First-principles data

| Compound | Symmetry | Case | Functional | Remark | net magnetic moment μ [μB/atom] |
|---|---|---|---|---|---|
| Fe5Mn | Amm2, orthorhombic | - | BEEF-vdW | - | 0.0 |
| RhIrFe4Si2 | P-4m2, tetragonal | - | DFT-HSE06 | - | 1.4 |
| Ga3AgFe2 | P4/mmm, tetragonal | spins alternating (110) planes | PBEsol+SOC | - | 0.0 |
| Fe2HfB2 | I4/mmm, tetragonal | +0.75% biaxial strain in the (001) plane | DFT-PBEsol | - | 0.0 |
| CoIr9Ru2 | P4/mmm, tetragonal | +1% biaxial strain in the (100) plane | DFT-PBEsol | doubtful | 0.1 |
| Ni9Fe2As | P4/mmm, tetragonal | at 5 GPa | optPBE-vdW | - | 0.8 |
| AuPt6Fe | P4/mmm, tetragonal | - | r²SCAN-L | - | 0.6 |
| Fe5Co2Ni | P4/mmm | - | DFT-r2SCAN | - | 2.3 |
| RuSrBa2S6 | I4/m, tetragonal | at 4.5 GPa | BEEF-vdW | - | 0.0 |
| Ir2NpSi2 | P4/nmm, tetragonal | +2.25% uniaxial strain along [001], other dimensions held | r²SCAN+SOC | not the ground state | 0.7 |
| WCuPb2O6 | C2/m, monoclinic | - | OFR2 | - | 0.1 |
| Mn2Fe5Pt3 | P2/m | on the lattice of Mn2Fe5Ni3 | DFT-PBEsol | doubtful | 0.5 |
| CrAsSiO | Pmmn | spins up-down-up-down | DFT-PBEsol | - | 0.0 |
| NiCsO2 | Cmcm, orthorhombic | spins alternating (110) planes | DFT-r2SCAN | - | 0.0 |
| Cu2CeAg | P6_3/mmc, hexagonal | - | MS1 | - | 0.3 |
| NiUP2 | P4/nmm, tetragonal | +0.5% biaxial strain in the (001) plane | DFT-r2SCAN | - | 0.3 |